{"compound": "molybdenum", "space_group": "Im-3m", "system": "substitutional-interstitial Cl-H pair (Cl on the Mo site), 108-site supercell, pair distance 2.20 Å, no shared host neighbors, H coordinated to 3 Mo", "method": "RPBE on rescaled r²SCAN geometries", "remark": "not checked against measurements", "Eb (positive if bound) [eV]": 0.557}
{"compound": "ruthenium metal", "space_group": "P63/mmc", "system": "interstitial N paired with interstitial O, 96-atom host supercell", "method": "PBEsol on rescaled r²SCAN geometries", "remark": "not checked against measurements", "binding energy of the lowest-energy configuration found (positive = attractive) [eV]": 0.017}